Simulation summary

CuRuBr6 [C2/m] / r2SCAN+rVV10 / CB effective mass m_n* within the layers 1.2 mₑ / m_e* (DOS) 5.9 mₑ / effective density of states in the conduction band at 300 K 3.6e+20 per cm³ / energy offset of the next same-spin conduction band 0.00 eV / m_h* 6.5 mₑ / in-plane hole effective mass m*_h,∥ 6.2 mₑ
NaDySe₂ [R3̄m] / r2SCAN+rVV10 / splitting of the top two valence bands 0.00 eV
La₃PO₃ [C2/m] / DFT-r2SCAN / average Bader volume of La 20.7 Å^3 / average Bader volume of P 35.5 Å^3 / average Bader volume of O 15.8 Å^3
La₄VOSe₆ [P6₃mc] / DFT-r2SCAN / O 2p orbital occupancy per atom 4.7 / mean energy of the filled oxygen 2p states measured from the valence band edge -4.20 eV / Se 4p orbital occupancy per atom 4.6 / mean energy of the filled selenium 4p states measured from the valence band edge -2.51 eV